HgICl (space group No. 36) by r²SCAN+rVV10 => ρ 5.96 g cm⁻³, energy relative to competing phases 18 meV per atom, cohesive energy 1.74 eV atom⁻¹
CaAl (space group No. 221) by DFT (r2SCAN) => ρ 2.18 g cm⁻³, energy relative to competing phases 85 meV per atom, cohesive energy 3.04 eV atom⁻¹, N(EF) 0.44 per eV per atom
TaH₂ (tantalum dihydride) (space group No. 186) by DFT (PBEsol) => ρ 13.43 g cm⁻³, N(EF) 0.21 per eV per atom
ZnGaAl (space group No. 63) by DFT (r2SCAN) => ρ 5.37 g cm⁻³, cohesive energy 2.49 eV atom⁻¹, N(EF) 0.381 per eV per atom
Tl₂ZnSe₂S₂ (space group No. 5) by vdW-DF-cx => ρ 6.40 g cm⁻³
CaHgIn2 (space group Cmcm) by DFT (r2SCAN) => ρ 7.50 g cm⁻³, energy relative to competing phases 28 meV per atom, cohesive energy 2.26 eV atom⁻¹, N(EF) 0.40 per eV per atom
Zr₃I₄Br₂ (space group No. 8) by vdW-DF-cx => ρ 6.13 g cm⁻³
RbBrF (space group No. 139) by r²SCAN+rVV10 => ρ 3.95 g cm⁻³, energy relative to competing phases -22 meV per atom, cohesive energy 3.05 eV atom⁻¹
Y₂Zr₃O₉ (space group No. 1) by DFT (r2SCAN) => ρ 5.67 g cm⁻³, cohesive energy 7.41 eV atom⁻¹
Ge2C (space group I41/amd) by DFT (r2SCAN) => ρ 5.72 g cm⁻³, energy relative to competing phases 627 meV per atom, cohesive energy 4.50 eV atom⁻¹, N(EF) 0.09 per eV per atom
CuSi₂P₂ (space group No. 8) by DFT (r2SCAN) => ρ 3.32 g cm⁻³, cohesive energy 4.13 eV atom⁻¹, N(EF) 0.266 per eV per atom
GaGeTe₃ (space group No. 148) by r²SCAN+rVV10 => ρ 5.90 g cm⁻³, energy relative to competing phases 64 meV per atom, cohesive energy 3.08 eV atom⁻¹